rhombohedral Sc3Ti4N7 (space group R3), (12-32)-oriented surface / DFT (r2SCAN) / specific surface energy: 1.45 J/m^2
rhombohedral MgSi4C4 (space group R-3m) / HSEsol / mean atomic volume: 10.7 Å^3/atom